Computed values

compound & symmetry & system & method & remark & result \\
\hline
amorphous Ga-Zn oxide (Ga:Zn = 1:2) & - & Zn atom (neighbours O at 1.85, 1.94 and 2.09 Å; H at 1.83 Å; nearest metal Zn at 2.69 Å; 1.83 Å from the defect) at an O vacancy holding two H (charge +2; as one H on metal and a hydroxyl; the missing O was bonded to 1 Ga and 3 Zn; nearest metals Ga at 1.9 Å, Zn at 1.9 Å, Zn at 2.1 Å, Zn at 2.8 Å and Zn at 3.3 Å) & r2SCAN & not checked against measurements; a learned potential made the glass; without the cell's charged background, about 0.2 eV higher per unit of positive charge; with the core hole its sign may differ & initial-state Zn 1s core-level shift (CLS) from the mean Zn binding energy in the defect-free film 0.85 eV; Zn 1s binding energy shift without final-state effects, relative to the same atom in the absence of the defect 0.62 eV \\
the gas-phase ion-pair formation e⁻ + Pt(PF3)2 → Pt(PF3)⁺ + PF3⁻ + e⁻ & - & - & r²SCAN-D4//ωB97X-D3(BJ) & not checked against measurements & minimum energy thermochemically required for the reaction at 0 K 11.03 eV \\
β-Si3N4(0001) with 6.0 NH2 and 6.0 NH per nm² & - & Cl atom (bonded to Ta) of intact adsorbed TaCl5, coverage 0.67 per nm² & HSE06 ΔSCF on r²SCAN+rVV10 geometries & its lab check passed, but had no case like this; a bond of the surface opens & Cl 2p3/2 binding energy (referenced to the vacuum level of the adsorbate-free surface, calibrated to one measured line) 201.46 eV \\
the reaction SiI3N(C(CH3)(NCH3))(CH3)* → Me-amd* + SiI3* on Si-terminated IrSi(011) (axes b < a < c) & - & Me-amd: N,N'-dimethylacetamidinate & optB88-vdW//rev-vdW-DF2 & the same calculation in rev-vdW-DF2 missed its lab check; the path may rise further; a lower path, on which other bonds change too, may exist; only an estimate, as no saddle converged; further bonds break past the saddle & E_a,app (from the gas-phase reactant) -1.02 eV \\
a-InGaZnO4 cooled at a rate of 3 × 10¹² K/s & - & Ga atom (bonded to 4 O; 3.10 Å from the defect) at an O vacancy holding one H (charge +1; as H on metal; the missing O was bonded to 1 In, 1 Ga and 2 Zn; nearest metals Zn at 1.8 Å, In at 2.2 Å, Zn at 2.3 Å, Zn at 3.0 Å and Ga at 3.1 Å) & HSE06 on r²SCAN geometries & such values missed their lab check; a learned potential made the glass & ⁷¹Ga NMR quadrupolar coupling parameter C_Q -21.9 MHz \\
bimolecular surface reaction of Al(CH3)3F and MoF4 adsorbates to Al(CH3)2F and Mo(CH3)F4 adsorbates on the (110) face of molybdenum & - & - & optB88-vdW//rev-vdW-DF2 & this method puts whole depositions too far uphill; a pose with a barely broken bond is lower & reaction energy with each species adsorbed separately -0.17 eV \\
fluorinated monoclinic HfO2(-111), with 18.3 F per nm² & - & one impact of a neutral 25 eV Ar atom, incident along the normal, aimed at a point 0.1 Å from the highest Hf atom, on a line that passes 0.54 Å from F 1.8 Å above the top and 0.10 Å from Hf at the top, slab at 0 K & r²SCAN molecular dynamics & one trajectory, not a mean & max. Ar depth relative to the highest host atom (positive below, negative above) -1.78 Å; distance of closest approach between the projectile and any F atom 1.57 Å; distance of closest approach between the projectile and any Hf atom 2.20 Å; distance of closest approach between the projectile and any O atom 2.17 Å; highest recoil energy among the slab's oxygen atoms 0.86 eV; highest recoil energy among the slab's hafnium atoms 1.43 eV \\
copper dialuminide & I4/mcm, #140 & suspended 0.62 nm diameter [110]-oriented nanowire, 18 atoms per unit cell, composition Al12Cu6, T = 300 K, transport along the wire axis & RPBE on rescaled r²SCAN geometries & not checked against measurements; run without spin, though it may be magnetic & ballistic conductance G_b with E_F shifted by -0.2 eV 3.17 G₀; ballistic conductance G_b with E_F shifted by -0.1 eV 3.96 G₀; ballistic conductance G_b with E_F shifted by +0.1 eV 5.96 G₀; ballistic conductance G_b with E_F shifted by +0.2 eV 5.95 G₀ \\
gaseous AlHMe & - & name: hydrido(methyl)aluminium & PBE0-D3(BJ)//ωB97X-D3(BJ) & - & adiabatic ionization potential 6.67 eV \\
wurtzite-type Ga0.75Sc0.25N with indium substituted on 12.5% of the cation sites & - & zero pressure, one Ga30Sc12In6N48 SQS & HSE06 & not checked against measurements & a-axis length 3.315 Å; unit-cell edge c 5.270 Å \\
gas-phase reaction SiMe2(NMe2)2 + HF → SiMe2F(NMe2) + HNMe2 & - & - & transition-state theory on CCSD(T)//PBE0-D3(BJ) & not checked against measurements; the barrier from the reactants' complex may be much higher & log10 of the rate per molecule in s⁻¹ at a co-reactant partial pressure of 100 Pa and 200 °C 0.2; log10 of the rate per molecule in s⁻¹ at a co-reactant partial pressure of 100 Pa and 300 °C 0.5; log10 of the rate per molecule in s⁻¹ at a co-reactant partial pressure of 100 Pa and 400 °C 0.8 \\
the gas-phase dissociative electron attachment e⁻ + ZnEt(vinyl) → ZnEt + C2H3⁻ & - & - & r²SCAN-D4//ωB97X-D3(BJ) & not checked against measurements & minimum energy thermochemically required for the reaction at 0 K 2.69 eV \\
gaseous InMe(NMe3) & - & name: methyl(trimethylamine)indium & ωB97M-V without VV10//ωB97X-D3(BJ) & not checked against measurements & mean static electronic polarizability ⟨α⟩ 17.7 Å³ \\
CuAu-type In0.5Ga0.5As & - & H interstitial defect, In and Ga in alternate (001) planes (the real alloy is mostly random), charge +1, atom: Ga with 3 As at 2.41 to 2.43 Å, 2.0 Å from the defect & r2SCAN & - & net Bader charge on Ga in the ground state 0.66 e; Ga Bader charge variation ΔQ with respect to the perfect lattice -0.02 e \\
the aqueous cleavage of the Ge-H bond of GeH(GeH3)2-H (a cluster model of germanium) by OH⁻ with N(CH3)4⁺ & - & 3 further explicit waters, etchant at 1 mol/L, its parts already together, direct path with no adduct & ωB97M-V/C-PCM//B3LYP-D4 & this method missed its lab check; in ωB97M-V/SMD it lies below a neighboring minimum, so is no barrier from that side & G(TS2) − G(separated reactants) for H transfer at 25 °C 107.3 kJ/mol \\
inward diffusion of C at the Ir(100) surface & - & 1.7 C atoms/nm², from its most stable site on the surface to that up to 2.15 Å deep & RPBE on rescaled rev-vdW-DF2 geometries & the real surface reconstructs, unlike this one & overall electronic energy barrier (w/o ZPVE) 2.56 eV \\
SnF4 (001) surface & - & reaction Sn(NMe2)2* + 2 F* → Sn vacancy + SnF2(NMe2)2(g) at a top Sn atom (originally bonded to 6 F), A = 1.65 nm² per surface cell & r²SCAN+rVV10 & not checked against measurements; a state may be metastable & E_des of the etch product 4.93 eV \\
Ga2O3 in the amorphous state & - & O atom (bonded to 4 Ga; 3.80 Å from the defect) at interstitial H (charge -1; as a hydroxyl; nearest metals Ga at 2.5 Å, Ga at 2.6 Å, Ga at 2.6 Å, Ga at 2.7 Å and Ga at 3.0 Å) & LAK on r²SCAN geometries & such values missed their lab check; a learned potential made the glass; metals trap two of the electrons, and in HSE06 such forms are almost never as stable as charge +1 & ¹⁷O quadrupolar coupling constant C_Q -1.48 MHz \\
O interstitial in 3:1:2 (In:Ga:Zn) amorphous In-Ga-Zn oxide & - & charge 0, as a peroxide ion, with O bonded to Ga at 1.89 Å, In at 2.25 Å, and O bonded to In at 2.29 Å, In at 2.31 Å & r2SCAN & a learned potential made the glass & bond distance R_O–O 1.482 Å; highest defect-mode frequency in the harmonic, fixed-host approximation 878 cm-1; average Bader effective charge of the O in question -0.72 e \\
clean α-Al2O3(0001) surface & - & ordered monolayer of the phosphonic acid C12H11O3P (R-PO(OH)2 → RPO3H* + H*, R = biphenyl-4-yl, H* on a surface anion) & optB88-vdW on rev-vdW-DF2 geometries & not checked against measurements; a small difference, which magnifies errors; at one density or more, protons moved, so the layer isn't quite the equation's product; at one density or more, includes a rearrangement of the surface & differential reaction energy per molecule from 2.56 to 3.41 molecules/nm² (negative = favorable) -2.9 eV; differential reaction energy per molecule from 3.41 to 5.11 molecules/nm² (negative = favorable) -4.4 eV \\
Ruddlesden-Popper Sr2TiO4 with 4 Sr replaced by Ba per 4 formula units & - & most stable of the configurations tested, unstressed P4/nmm structure & r²SCAN+rVV10 & not checked against measurements & mean Ba–X distance (X = bonded atom) 2.784 Å; minimum Ba bond distance d_min 2.764 Å; Ba-site ECoN 9; maximum atomic displacement of Ba relative to its ideal position 0.00 Å; mean Sr–X distance (X = bonded atom) 2.664 Å; minimum Sr bond distance d_min 2.458 Å \\
solution-phase reaction H2O + GeHF(GeH3)2 → GeH4 + GeHF(OH)(GeH3) (solvent: water) & - & 1 M in pure H2O, no dissociation, no explicit solvent waters & LC-ωPBE-D3(BJ)/SMD//B3LYP-D4 & checked against only a few measurements & Gibbs free energy change for the reaction at 25 °C -13.1 kJ/mol \\
freestanding (100) film of orthorhombic TiO2 (brookite, space group Pbca) with a thickness of 6 cation layers & - & indices for (a, b, c) = (9.2, 5.4, 5.1) Å, 3 H2O(ads) per 28 Å² on each side & r²SCAN on r²SCAN+rVV10 geometries & not checked against measurements; some molecules are loosely bound and turn easily; sensitive to the arrangement of H & abs(E_vac(top face) − E_vac(bottom face)) 0.02 eV \\
F adatom on Co/Si-terminated CoSi(100) & - & - & r²SCAN+rVV10//rev-vdW-DF2 & the same calculation in rev-vdW-DF2 missed its lab check; the slab's lower magnetic state isn't used & surface binding energy of the adsorbate, E_b (negative if bound) -4.94 eV; ΔE_f [HF(g)/H2(g) reference] -1.27 eV \\